Simulation summary

LuGeNO2 in Imma was studied in DFT-PBEsol, where its reciprocal of the direction-averaged inverse hole effective mass equals 0.684 m₀.
triclinic Au1 Ca1 F5 in P-1 was studied in DFT-PBEsol, where its a equals 4.279 Å, its unit cell dimension c equals 5.907 Å, its mass per unit volume equals 4.503 g/cm^3 and its mean nearest-neighbor separation equals 1.986 Å.